According to r2SCAN, an H atom (neighbours Zn at 1.79 Å (which has 4 O), In at 1.97 Å (4 O); nearest O at 2.63 and 2.71 Å) at interstitial H (charge -1; as H on metal; nearest metals Zn at 1.8 Å, In at 2.0 Å, Ga at 2.8 Å, Ga at 3.1 Å and In at 3.2 Å) in amorphous form of InGaZnO4 (remark: such values missed their lab check, which had only other elements; a learned potential made the glass; usually not the lowest form at this charge) has a quadrupole coupling C_Q of ²H of 0.053 MHz and a field-gradient asymmetry η of 0.12.